DFT results

Compound	Space group	Theory	Result
Mg3BeS4	R-3m	DFT (LDA)	ε_∞ (isotropic average) 6.185; zero-frequency electronic refractive index (directional average) 2.487; birefringence Δn (n_e − n_o) -0.029
gallium aluminum phosphide (GaAlP₂)	R3m	DFT (PBEsol)	enthalpy of formation -0.49 eV atom⁻¹
CdMg₂SeTe₃Zn	Pmm2	vdW-DF3-opt1	hole conductivity effective mass (directional harmonic mean) 0.567 m_0; mixing enthalpy with respect to Pmm2 Mg₂CdZnTe₄ and Pmm2 Mg₂CdZnSe₄ 15.11 meV per atom
Y2Pt2In	Immm	DFT (PBEsol)	V/N 21.4 Å³/atom
calcium cadmium oxide (Ca₃CdO₄)	Pm3̄m	MACE-MPA-0 (machine-learned potential)	shear sound speed (polycrystalline) 3.881 km/s; Debye temperature (elastic) 532.2 K
lutetium titanium nitride (LuTiN₂)	R3̄m	DFT (r2SCAN)	ρλ perpendicular to the c-axis 11.09 10⁻¹⁶ Ω m²; ρ_0 × λ (∥ c) 9.794 10⁻¹⁶ Ω m²
lithium aluminum iridium oxide (Li₂AlIrO₄)	P2/m	N12	bulk modulus B 148 GPa
intermetallic HfNb₂Mo₃	Cmmm	hybrid DFT (HSE06)	V/N 17.0 Å³/atom